Calculated properties

- tetragonal C₃HfTaV(100) surface (space group I4mm), thickness t = 7.8 Å: r²SCAN mean nearest-neighbour (NN) spacing 2.080 Å, film thickness t from the outermost nuclear positions 6.384 Å, shortest interatomic contact 1.979 Å
- MgLa2GeO6 (space group R-3), In substituting for Ge, 1 in 4: r²SCAN substitution energy 3.56 eV